Simulation summary

[HSE] LaSb5O12 (R-3m, no. 166): calculated band gap = 4.7 eV
[DD-r2SCANH with spin-orbit coupling] CaLa4Si3O13 (P63, no. 173): calculated band gap = 7.9 eV
[HSE] CsNbI6 (F-43m, no. 216): calculated band gap = 1.2 eV
[HSE] Li3Y2As2P (R-3m): calculated band gap = 0.1 eV
[HSE] Li2SrCaF6 (R32): calculated band gap = 9.5 eV
[DD-r2SCANH with spin-orbit coupling] KCuC2 (P42/mmc, no. 131): calculated band gap = 4.0 eV
[r²SCAN] protoenstatite (MgSiO3): calculated band gap = 5.5 eV [measured: MgSiO3 (enstatite, Pbca): band gap = 8.8 eV (300 K, normal-incidence specular reflectance)]
[r2SCAN+rVV10] Rb2OsO2Br4 (I4/mmm, no. 139): calculated band gap = 1.9 eV